Computed values

Within r2SCAN meta-GGA, PtAgF5 in C2/c is found to have an electrons per atom (filled shells, Ag 4d) of 9.8, a band centre from the valence band top (filled shells, Ag 4d) of -0.90 eV, an electrons per atom (filled shells, Pt 5d) of 7.4, a band centre from the valence band top (filled shells, Pt 5d) of -3.89 eV, an electrons per atom (filled shells, F 2p) of 5.6 and a band centre from the valence band top (filled shells, F 2p) of -4.37 eV.
Within r2SCAN meta-GGA, InPd4Sc3 in R-3m is found to have an electrons per atom (filled shells, Sc 3d) of 1.7, a band centre from the Fermi level (filled shells, Sc 3d) of -2.46 eV, an electrons per atom (filled shells, Pd 4d) of 9.3, a band centre from the Fermi level (filled shells, Pd 4d) of -3.52 eV, an electrons per atom (filled shells, In 5s) of 1.2 and a band centre from the Fermi level (filled shells, In 5s) of -6.11 eV.